DFT results

a-InGaZnO₄ at a low density of 5.53 g/cm³, O atom (bonded to 1 In and 2 Ga; 3.45 Å from the defect) at an O vacancy holding one H (charge +1; as H on metal; the missing O was bonded to 2 In, 1 Ga and 1 Zn; nearest metals Ga at 1.8 Å, In at 2.2 Å, In at 2.6 Å, Zn at 3.6 Å and Zn at 3.7 Å) by DFT-r2SCAN (remark: such values missed their lab check; a learned potential made the glass; includes a lasting rearrangement of the glass) → electric quadrupole coupling constant C_Q of the O-17 nucleus 4.57 MHz, asymmetry parameter η of the electric field gradient tensor 0.54